Calculated properties

formula  space group  case  method  remark  result
V₂Pd  Fd3̄m, cubic  neutral nitrogen interstitial (Nᵢ), 24-atom simulation cell  HSEsol  -  DOS near EF (about ±0.4 eV) 0.616 states/eV per atom
SrScSb  P4/nmm  -  HSE06 hybrid DFT  -  DOS near EF (about ±0.4 eV) 0.600 states/eV per atom
Ti₃AuC  Pm3̄m, cubic  hafnium atom occupying a titanium lattice site (Hf_Ti), substitution level 1/21  HISS  -  DOS near EF (about ±0.4 eV) 0.271 states/eV per atom
Ir₃InB  R3̄m, rhombohedral  magnesium atom occupying an indium lattice site (Mg_In), substitution level 1/7  DFT (PBEsol)  -  DOS near EF (about ±0.4 eV) 0.398 states/eV per atom
Pt₄Pd₃Ni  C2/m, monoclinic  -  r2SCAN meta-GGA  -  DOS near EF (about ±0.4 eV) 1.206 states/eV per atom; spin polarisation near the Fermi level -21.02 %; max. atomic spin moment ms 1.172 μ_B
YWC₂  Pnma, orthorhombic  -  r2SCAN+SOC  -  DOS near EF (about ±0.4 eV) 0.305 states/eV per atom
ordered Ba₁.₅Ca₁.₅Mg  C2/m, monoclinic  -  vdW-DF-cx  -  DOS near EF (about ±0.4 eV) 1.125 states/eV per atom
CaCuBi  P4/nmm, tetragonal  -  r2SCAN meta-GGA  -  DOS near EF (about ±0.4 eV) 0.119 states/eV per atom
HfAsP  P4/nmm, tetragonal  scandium atom occupying a hafnium lattice site (Sc_Hf), substitution level 1/8  optB88-vdW  -  DOS near EF (about ±0.4 eV) 0.328 states/eV per atom
YFeSi  P4/nmm, tetragonal  lanthanum atom occupying an yttrium lattice site (La_Y), substitution level 1/8  OFR2  -  DOS near EF (about ±0.4 eV) 0.833 states/eV per atom
CaLaN₄  C2, monoclinic  -  TM  -  DOS near EF (about ±0.4 eV) 0.459 states/eV per atom
AlB2-type TaB2  P6/mmm  W substituting for Ta, 1 in 8  DFT (PBEsol)  -  DOS near EF (about ±0.4 eV) 0.310 states/eV per atom
Ti₃Nb₁₃  Amm2, orthorhombic  hafnium atom occupying a niobium lattice site (Hf_Nb) (site 2 of 7), 3.85% Hf substitution  MS0  -  DOS near EF (about ±0.4 eV) 1.431 states/eV per atom
La₉InAl₂  P4/mmm, tetragonal  yttrium atom occupying a lanthanum lattice site (Y_La) (site 3 of 4), substitution level 1/18  AM05  -  DOS near EF (about ±0.4 eV) 1.179 states/eV per atom
Ba₃LaSn₂O₉  P3̄m1, trigonal  -  DFT-LDA  -  DOS near EF (about ±0.4 eV) 0.668 states/eV per atom
ZnAl  P4/nmm, tetragonal  -  r2SCAN+rVV10  doubtful  DOS near EF (about ±0.4 eV) 0.318 states/eV per atom
TiMo₂Al₈  Cm, monoclinic  chromium atom occupying a molybdenum lattice site (Cr_Mo) (next to 12 Al), substitution level 1/10  DFT (PBEsol)  -  DOS near EF (about ±0.4 eV) 0.477 states/eV per atom
MnFe₂PtNi₁₂  I4/mmm, tetragonal  neutral iron-site vacancy (V_Fe), 32-atom simulation cell  vdW-DF2  -  DOS near EF (about ±0.4 eV) 1.158 states/eV per atom; spin polarisation near the Fermi level -34.45 %; M_tot per cell 29.21 μ_B; max. atomic spin moment ms 3.371 μ_B
ordered PtS₁.₅Te₀.₅  P1, triclinic  -  BEEF-vdW  -  DOS near EF (about ±0.4 eV) 0.210 states/eV per atom
NbRu3Ni2Al4  Amm2  -  DFT (PBEsol)  -  DOS near EF (about ±0.4 eV) 0.480 states/eV per atom
Sr₂MnO₃F  P4/nmm, tetragonal  potassium atom occupying a strontium lattice site (K_Sr) (next to 5 F and 4 O), 25% K substitution  r2SCAN+SOC  not the ground state  DOS near EF (about ±0.4 eV) 0.115 states/eV per atom; M_tot per cell 6.998 μ_B; max. atomic spin moment ms 3.397 μ_B; maximum absolute local orbital moment 0.014 μ_B
Sn₂Si₄C₃Ge₃  P1, triclinic  neutral carbon-site vacancy (V_C) (next to 3 Si and 1 Sn), 24-atom simulation cell  HSE06 hybrid DFT  -  DOS near EF (about ±0.4 eV) 0.107 states/eV per atom
ZrTa₃Al₂C₂  P3m1, trigonal  neutral tantalum on the aluminum site (Ta_Al) (next to 6 Al and 6 Ta), 32-atom simulation cell  HSE06 hybrid DFT  doubtful: the average over energy may be far from the value at the Fermi level itself, and can even change the other way  DOS near EF (about ±0.4 eV) 0.269 states/eV per atom
IrPt₃Sb₈  R3̄, rhombohedral  bismuth atom occupying an antimony lattice site (Bi_Sb) (next to 3 Pt and 1 Sb), 12.5% Bi substitution  DFT (PBEsol)  doubtful  DOS near EF (about ±0.4 eV) 0.411 states/eV per atom